First-principles data

1. Mn5Fe3N2 [#139]: DFT (LDA) net moment 2.3 μB/atom
2. NiIr3Co4 [#21]: DFT-PBEsol (remark: doubtful: it relaxed to a cell whose proportions differ from the given one's by over 8%) net moment 0.7 μB/atom
3. MoAu8 [#139]: DFT-HSE06 net moment 0.5 μB/atom
4. TiNb2Mn3 [#123]: optB88-vdW net moment 0.0 μB/atom
5. K2FeGeTe4 [#121], +1% [001] uniaxial strain: mTASK net moment 0.5 μB/atom
6. iron tetranitride [#2]: DFT-PBEsol net moment 0.0 μB/atom
7. Fe3PbGe2 [#187], keeping the Fe3Sn2Pb lattice: BEEF-vdW net moment 1.2 μB/atom
8. FeCo2Ga3 [P4/mmm]: DFT-r2SCAN (remark: doubtful: it relaxed to a cell whose proportions differ from the given one's by over 8%) net moment 0.3 μB/atom
9. LaPdCo4 [#65]: DFT-r2SCAN net moment 1.1 μB/atom
10. Li3UO4 [#139], +3% [100] uniaxial strain: OFR2 net moment 0.1 μB/atom
11. Ca4MnFeN4 [Cm]: DFT-PBEsol (remark: not the ground state) net moment 0.3 μB/atom
12. Fe5S4 [#87]: vdW-DF-cx net moment 1.5 μB/atom
13. SnFe3Ge2 [#191]: DFT (LDA) net moment 0.6 μB/atom
14. Mn2OSe [#122], keeping the Zn2OSe lattice: DFT-PBEsol net moment 2.2 μB/atom
15. VZr2Se6 [#162]: HSE12s (remark: doubtful: the run may have ended in a false, metastable or unconverged electronic or spin state) net moment 0.2 μB/atom
16. Gd3AlC [Pm-3m], -3.6% biaxial strain in the (001) plane: optB88-vdW+U+SOC net moment 4.2 μB/atom
17. Y2CrN [#166], +3% (0001) biaxial strain, out-of-plane dimension fixed: DFT-PBEsol net moment 0.8 μB/atom
18. LiCo2GaS4 [#121]: PBEsol+U net moment 0.0 μB/atom
19. Mo3Mn [Cmmm]: r2SCAN+rVV10 net moment 0.6 μB/atom
20. L12 Fe3Ge, (001) plane strained biaxially by -0.8%: LDA+SOC net moment 1.6 μB/atom; vs experiment: unstrained Fe3Ge (cubic L1_2 (ε1), Pm-3m): saturation moment per atom 1.65 μB (0 K)
21. Li4Co [#87]: DFT-r2SCAN net moment 0.3 μB/atom
22. MnRu2Bi [#225]: DFT (LDA) net moment 1.0 μB/atom
23. B2 MnPd, (001) plane strained biaxially by +1.2%: DFT-HSE06 (remark: not the ground state) net moment 2.4 μB/atom
24. Ti3Zn2Cd [#65]: WC net moment 0.3 μB/atom